First-principles data

r2SCAN+rVV10 run on MoO3(010) (α phase, bare surface), ligand transfer O* + SO2Cl2 → O-SO2Cl* + Cl*, which hands Cl to a top Mo atom (originally bonded to 6 O), 1.29 nm² cell (remark: the slab may be too thin) finished: interatomic Cl-Mo distance in the activated complex (bond made by the reaction) = 2.53 Å, interatomic S-O distance in the activated complex (bond made by the reaction) = 1.93 Å, interatomic S-Cl distance in the activated complex (bond cleaved by the reaction) = 2.62 Å, lower bound on ν‡, the imaginary frequency at the saddle point = 216 cm-1